At the r2SCAN+rVV10 level, a gain peak (mostly the O-H stretch of hydrogen-bonded OH bonded to two Al and Ru; the lower in wavenumber of 2 such) in the infrared difference spectrum (after less before, reacting groups only, field normal to the surface, 20 cm-1 line width) of the step O-H* + RuCp2 → O-Ru(C5H5)* + CpH on hydroxylated α-Al2O3(0001) slab bearing 15.3 bridging OH per square nanometer of surface (cell covering 1.4 square nanometres) (remark: such values missed their lab check in r2SCAN+rVV10; the product may have lower forms) shows a harmonic normal-mode frequency of 3511 1/cm.